Simulation summary

compound & symmetry & system & theory & remark & result \\
\hline
rhombohedral InPd$_{5}$ & No. 155 & - & DFT-LDA & doubtful: it includes the strain energy of another functional's geometry & formation enthalpy -0.28 eV atom⁻¹ \\
AlB4N5 & R3m & at 5 GPa & DFT (PBEsol) & without LO-TO splitting & highest phonon wavenumber at q = 0 (without LO–TO splitting) 1262 cm⁻¹ \\